First-principles data

ordered ReS1.5Se0.5 in P3m1, with the lattice vectors of W2S3Se | GGA-PBEsol | magnetic moment: 0.04 Bohr magnetons per atom
CoNiSi$_4$ in R$\bar{3}$m, #166, +1.5% axial strain along [0001] at fixed cross-section | GGA-PBEsol | density of states within about 0.2 eV of the Fermi energy: 0.185 states/eV per atom | elastic strain energy: 2.865 meV atom⁻¹ | uniaxial tensile stress (negative in compression): 4.861 GPa